We ran r²SCAN on tetragonal SrMnSn intermetallic [P4/nmm] (at T = 600 K) and found that its 50% thermal conductivity accumulation frequency is 48 cm⁻¹ and its 90% thermal conductivity accumulation frequency is 110 cm⁻¹. We ran r²SCAN+rVV10 on monoclinic yttrium manganese indium selenide YMnInSe3 [P2_1/m] (at T = 300 K) and found that its 50% thermal conductivity accumulation frequency is 29 cm⁻¹ and its 90% thermal conductivity accumulation frequency is 142 cm⁻¹.